{"compound": "In occupying one Al site near the interface between (001)-oriented bixbyite In2O3 and an amorphous Al2O3 overlayer", "system": "1.7 Å into the amorphous Al2O3 from interface 1, at a site bonded to 4 O", "method": "r²SCAN", "remark": "one site in one model; shallow levels aren't counted", "charge state stable throughout the bixbyite In2O3 bandgap [e]": 0.00}